First-principles data

Task: estimate the MACE-MPA-0 (machine-learned potential) result for OsNi5 (Cmmm) (remark: without LO-TO splitting).
Answer: top optical phonon 242 cm-1

Q: What does PET-OMAD-S (machine-learned potential) give for NbNi2Si2 (I4/mmm)?
A: The bulk modulus is 190 GPa.

Task: estimate the PBEsol result for CuMn2As2O8 (P-1).
Answer: bulk modulus 73 GPa

Task: estimate the PBEsol result for Y4Ru3In (P4/mmm) (on the lattice of Sc4Ru3In).
Answer: phonon-limited resistivity at 300 K 12.6 μΩ cm

Task: estimate the LDA result for alpha-VIr.
Answer: energy of formation -0.55 eV/atom

Task: estimate the r²SCAN result for Zr3Ge (Pm-3m) (on the lattice of Ti3Ge).
Answer: calculated band gap 0.00 eV
In experiments on unstrained Zr3Ge (tP32 (Ti3P), P42/n), the band gap is 0 eV (a metal, no gap).

Task: estimate the HSE06 result for Ni4InSb (C2/m) (on the lattice of Ni4AgSb).
Answer: lowest optical phonon at the zone centre (negative if imaginary) 45.44 cm⁻¹

Q: What does GFN1-xTB (tight binding) give for Al3PAs2 (P3m1) (at 3 GPa)?
A: The volume is 20.7 Å³/atom.

Task: estimate the LDA result for Pb2Ge3 (R-3m) (on the lattice of Sn2Ge3).
Answer: density of states within about 0.2 eV of the Fermi level 0.210 states/eV per atom

Task: estimate the r²SCAN result for CdBe2S2Se (Imm2) (+0.8% uniaxial strain along [100]).
Answer: static permittivity 8.9

Task: estimate the PBEsol result for CsK2BiF6 (R3).
Answer: energy of formation -2.65 eV/atom

Task: estimate the PBEsol result for Al5PBi2Sb2 (R3m).
Answer: volume 28.3 Å³/atom

Task: estimate the r²SCAN+D3(BJ) result for Hg3Sb2AsP3 (Cm).
Answer: volume 27.2 Å³/atom

Q: What does PBEsol give for Sc3In2N5 (R-3m)?
A: The elastic constant C13 is 101.8 GPa, the elastic constant C33 is 374.1 GPa, the elastic constant C44 is 95.00 GPa, the Poisson's ratio (Hill average) is 0.252, the longitudinal speed of sound in a polycrystal is 7.621 km/s and the transverse speed of sound in a polycrystal is 4.389 km/s.

Q: What does PBEsol give for SrCa2Se3 (P-3m1)?
A: The mean electron mass is 0.37 m_e.

Q: What does optB88-vdW give for V5Al (Cmmm)?
A: The density of states within about 0.2 eV of the Fermi level is 1.025 states/eV per atom.